Simulation summary

| formula | system | theory | remark | quadrupole coupling eQVzz/h of ²⁷Al [MHz] | net spin on the atom (in its Voronoi cell) [electrons] |
|---|---|---|---|---|---|
| α-Al2O3 | As_Al defect, charge +1, spin 1/2, about C3 symmetry, nucleus: Al with 6 O at 1.82 to 1.99 Å, 2.86 Å from the atom with the most spin, mean of 3 alike | PBEsol on HSE06 geometries | this charge is never the stable one | -2.42 | -0.001 |
| wurtzite AlN | C_N-v_N pair, charge +1, spin 1/2, about Cs symmetry, nucleus: Al with 3 N at 1.83 to 1.85 Å, with the most spin, mean of 2 alike | DD-PBE0 on HSE06 geometries | - | 23.1 | 0.197 |